Simulation summary

When Ga4SnS4 (Pa-3) is calculated with r²SCAN, the magnetic moment per atom is 0.00 μB per atom. When Tl3BO3 (P63/m) is calculated with r²SCAN, the magnetic moment per atom is 0.00 μB per atom. When Ti5O2 (C2/c) is calculated with r²SCAN, the magnetic moment per atom is 0.00 μB per atom. When Pb2ZrS4 (Pbam) is calculated with r2SCAN+rVV10, the magnetic moment per atom is 0.00 μB per atom. When SrCoAl4 (Cmcm) is calculated with r²SCAN, the magnetic moment per atom is 0.00 μB per atom. We ran optB86b-vdW on InGeTe3 (P-31m) and found that its magnetic moment per atom is 0.00 μB per atom. We ran B3LYP on Si16SeS31 (C2) and found that its magnetic moment per atom is 0.00 μB per atom. We ran r²SCAN on V64AgAl31C32 (P-6m2) and found that its magnetic moment per atom is 0.00 μB per atom. When Zr4RhCd (P4/mmm) is calculated with r²SCAN, the magnetic moment per atom is 0.00 μB per atom. We ran r²SCAN on ZnPtO3 (R-3) and found that its magnetic moment per atom is 0.00 μB per atom. We ran r2SCANh on MnTaO4 (P-1) and found that its magnetic moment per atom is 0.00 μB per atom. When Li3NiMn3O8 (P-1) is calculated with r2SCAN+U (remark: the magnetic order is undecided), the magnetic moment per atom is 0.53 μB per atom. When FeCo6 (R-3m) is calculated with r²SCAN, the magnetic moment per atom is 2.05 μB per atom. We ran HSE06 on Zr7TiMo4O16(PO4)8 (P1) and found that its magnetic moment per atom is 0.00 μB per atom. When DyWB4 (Pbam) is calculated with r2SCAN+rVV10 (remark: 4f moments left out), the magnetic moment per atom is 0.00 μB per atom. When Pt3Si4 (C2/m) is calculated with r²SCAN, the magnetic moment per atom is 0.00 μB per atom. When TiMnB3 (Cmcm) is calculated with r²SCAN, the magnetic moment per atom is 0.00 μB per atom. We ran r²SCAN on Er4Ni3Si (Pmm2) (remark: 4f moments left out) and found that its magnetic moment per atom is 0.00 μB per atom. We ran r²SCAN on lead phosphate (C2/c) and found that its magnetic moment per atom is 0.00 μB per atom. When La4Bi2O (I4/mmm) is calculated with r2SCAN+rVV10, the magnetic moment per atom is 0.00 μB per atom. When NiV2Te2O10 (P-1) is calculated with r2SCAN+U, the magnetic moment per atom is 0.00 μB per atom. When Sr2Ga6O11 (Pnnm) is calculated with HSE06, the magnetic moment per atom is 0.00 μB per atom. When Lu2AuHg (Fm-3m) is calculated with r²SCAN, the magnetic moment per atom is 0.00 μB per atom. When SrRh2As2 (I4/mmm) is calculated with r²SCAN, the magnetic moment per atom is 0.00 μB per atom. When Hf2N2S (P-3m1) is calculated with r²SCAN, the magnetic moment per atom is 0.00 μB per atom. We ran r²SCAN on ScZr2N3 (Immm) and found that its magnetic moment per atom is 0.00 μB per atom. We ran HSE06 on NaLaTiO4 (P4/nmm) and found that its magnetic moment per atom is 0.00 μB per atom. We ran r2SCAN+U on perovskite neodymium manganite (remark: 4f moments left out) and found that its magnetic moment per atom is 0.80 μB per atom. We ran r²SCAN on Sc2Pd (Fd-3m) and found that its magnetic moment per atom is 0.00 μB per atom. We ran r²SCAN on Nd3Co13B2 (P6/mmm) (remark: 4f moments left out; the magnetic order is undecided) and found that its magnetic moment per atom is 0.95 μB per atom. Measurements on it find a saturation moment per atom of 1.16 μB. When Nb2CuSi2 (Immm) is calculated with r²SCAN, the magnetic moment per atom is 0.00 μB per atom. When Cd3Zn8BeTe12 (P1) is calculated with HSEsol, the magnetic moment per atom is 0.00 μB per atom.